| Compound | Symmetry | Case | Theory | Remark | Result |
|---|---|---|---|---|---|
| Fe5Co2Pt2Ni | P4mm | (110) surface, 5.7 Å film | r2SCAN+rVV10 | doubtful | density of states within about 0.2 eV of the Fermi level 0.551 states/eV per atom; spin polarisation near the Fermi level -56.80 % |
| Co₃Ga₄(0001) surface | R3̄m | slab thickness = 6.4 Å | HSE | - | density of states within about 0.2 eV of the Fermi level 0.420 states/eV per atom |
| CrCo₂Ge | Fm3̄m | - | WC | - | density of states within about 0.2 eV of the Fermi level 0.598 states/eV per atom; mean Fermi velocity 2.080 10⁵ m/s; spin polarisation near the Fermi level 98.60 %; largest spin moment on one atom 2.065 μB |
| Sc₂Al₃Ge₂ | C2/m | - | r2SCAN+SOC | - | density of states within about 0.2 eV of the Fermi level 0.306 states/eV per atom |
| Ba₅Ca | Amm2 | - | HSE | - | density of states within about 0.2 eV of the Fermi level 1.170 states/eV per atom |
| calcium copper oxychloride | I4/mmm | - | r2SCAN+D3(BJ) | - | density of states within about 0.2 eV of the Fermi level 0.119 states/eV per atom |
| TiNi₅(010) surface | Cmmm | slab thickness = 15.8 Å | GGA-PBEsol | - | density of states within about 0.2 eV of the Fermi level 1.097 states/eV per atom |
| YRh2Zn4 | P42/mnm | (100) surface, 11.0 Å film | r²SCAN | - | density of states within about 0.2 eV of the Fermi level 0.324 states/eV per atom |
| HfZrMoZn(110) surface | P4mm | slab thickness = 11.9 Å | GGA-PBEsol | - | density of states within about 0.2 eV of the Fermi level 1.000 states/eV per atom |
| Ta₂Co₆B(111) surface | Fm3̄m | slab thickness = 16.9 Å | GGA-PBEsol | - | density of states within about 0.2 eV of the Fermi level 0.616 states/eV per atom; spin polarisation near the Fermi level -47.08 %; largest spin moment on one atom 0.343 μB |
| Sc₄AgCu₂Ga(101̄0) surface | R3̄m | slab thickness = 4.0 Å | HSE | - | density of states within about 0.2 eV of the Fermi level 0.685 states/eV per atom |
| Nb5AlSn2 | I4/mcm | (101) surface, 4.6 Å film | r²SCAN | - | density of states within about 0.2 eV of the Fermi level 0.743 states/eV per atom |
| PdZrSb₂(100) surface | P4/nmm | slab thickness = 6.3 Å | r2SCAN+SOC | doubtful | density of states within about 0.2 eV of the Fermi level 0.538 states/eV per atom |
| Ca₂Pd₄InSn(101̄0) surface | P3̄m1 | slab thickness = 7.9 Å | r²SCAN | doubtful | density of states within about 0.2 eV of the Fermi level 0.464 states/eV per atom |
| Zr₂NbCN₂(001) surface | I4/mmm | slab thickness = 13.7 Å | HSE | - | density of states within about 0.2 eV of the Fermi level 0.262 states/eV per atom |
| Nb₃Ru₄Cu(100) surface | I4/mmm | slab thickness = 11.0 Å | r2SCAN+rVV10+SOC | - | density of states within about 0.2 eV of the Fermi level 0.578 states/eV per atom |
| IrRh₂Pt(112̄0) surface | R3̄m | slab thickness = 4.1 Å | GGA-PBEsol | - | density of states within about 0.2 eV of the Fermi level 2.353 states/eV per atom |
| CoNiB(010) surface | Fdd2 | slab thickness = 9.2 Å | HSE | - | density of states within about 0.2 eV of the Fermi level 0.407 states/eV per atom |
| Cd5SSe4 | Immm | (100) surface, 5.9 Å film | DFT-LDA | - | density of states within about 0.2 eV of the Fermi level 0.481 states/eV per atom |
| Sc₃PdGa₂ | - | (101)-oriented film, approx. thickness: 9 Å, orientation: {310} (parent cubic basis), substitution: In for outermost Ga | GGA-PBEsol | - | density of states within about 0.2 eV of the Fermi level 0.862 states/eV per atom |
| Rh₂CoAl(112̄0) surface | P3m1 | slab thickness = 4.0 Å | HSE | - | density of states within about 0.2 eV of the Fermi level 0.354 states/eV per atom; spin polarisation near the Fermi level -11.89 %; largest spin moment on one atom 2.125 μB |
| SrLa7 | Immm | - | HISS | - | density of states within about 0.2 eV of the Fermi level 1.296 states/eV per atom |
| La₅NS₄(100) surface | R3̄m | slab thickness = 13.6 Å | BLYP | - | density of states within about 0.2 eV of the Fermi level 0.594 states/eV per atom |
| Co₂ZnSi | - | (110)-oriented film, with a thickness of about 11 Å, orientation given in the ordered crystal's own axes | r2SCAN-L | - | density of states within about 0.2 eV of the Fermi level 0.716 states/eV per atom |
| Bi₂InSbTe₆ | - | (010)-oriented film, with a thickness of about 10 Å, orientation given in the ordered crystal's own axes | r²SCAN | - | density of states within about 0.2 eV of the Fermi level 0.503 states/eV per atom |
| Sc₄RhPd₂Ga(101̄0) surface | R3̄m | slab thickness = 5.3 Å | HSE | - | density of states within about 0.2 eV of the Fermi level 0.530 states/eV per atom |
| NbNiAs(001) surface | Pnma | slab thickness = 14.4 Å | BLYP | - | density of states within about 0.2 eV of the Fermi level 0.554 states/eV per atom |
| InAlAsSb(100) surface | Pmmn | slab thickness = 22.5 Å | HSE | doubtful | density of states within about 0.2 eV of the Fermi level 0.299 states/eV per atom |
| Hf3TiIn | Cmcm | (001) surface, 6.5 Å film | HSE | - | density of states within about 0.2 eV of the Fermi level 0.797 states/eV per atom |
| SrMgCu₂Zn₂(112̄0) surface | P3̄m1 | slab thickness = 6.4 Å | GGA-PBEsol | doubtful | density of states within about 0.2 eV of the Fermi level 0.668 states/eV per atom |
| CaGa₂Sn(100) surface | Pnma | slab thickness = 10.7 Å | HSE | doubtful | density of states within about 0.2 eV of the Fermi level 0.269 states/eV per atom |
| BaNi₂Si(101̄0) surface | P6₃/mmc | slab thickness = 13.9 Å | HSE12 | - | density of states within about 0.2 eV of the Fermi level 0.516 states/eV per atom |